Simulation summary

When ZnPbP$_{2}$ (I$\bar{4}$2d, #122) (+3% biaxial strain parallel to (001)) is calculated with DFT-LDA, the lowest optical phonon at the zone centre (negative if imaginary) is 67.01 cm⁻¹.
We ran vdW-DF on AgSn$_{2}$ (Fm$\bar{3}$m, #225) (-0.8% biaxial strain parallel to (111)) and found that its lowest optical phonon at the zone centre (negative if imaginary) is 60.47 cm⁻¹.
We ran HSEsol on Be2ZnCdTe4 (Pc) and found that its lowest optical phonon at the zone centre (negative if imaginary) is 43.73 cm⁻¹.
When AgCu$_{2}$InSe$_{4}$ (I$\bar{4}$2m, #121) (constrained to the AgCd$_{2}$InSe$_{4}$ lattice) is calculated with r2SCAN meta-GGA, the lowest optical phonon at the zone centre (negative if imaginary) is 52.81 cm⁻¹.
When AlN (F-43m) (+3.6% shear strain between [001] and [110]) is calculated with r2SCAN meta-GGA, the lowest optical phonon at the zone centre (negative if imaginary) is 648.8 cm⁻¹.
We ran r2SCAN meta-GGA on Ag$_{2}$ZnSnTe$_{4}$ (I$\bar{4}$, #82) (+0.75% biaxial strain parallel to (001)) and found that its lowest optical phonon at the zone centre (negative if imaginary) is 29.22 cm⁻¹.
When ordered Cd$_{2}$Sn$_{0.5}$Ge$_{0.5}$O$_{4}$ (C2/m, #12) (+1.5% biaxial (010) strain at constant perpendicular cell length) is calculated with HSE06 hybrid DFT, the lowest optical phonon at the zone centre (negative if imaginary) is 61.43 cm⁻¹.
When ordered Y$_{3}$Al$_{0.5}$Ga$_{0.5}$Se$_{2}$ (C2/m, #12) (+1.5% biaxial strain parallel to (001)) is calculated with DFT (PBEsol), the lowest optical phonon at the zone centre (negative if imaginary) is 79.10 cm⁻¹.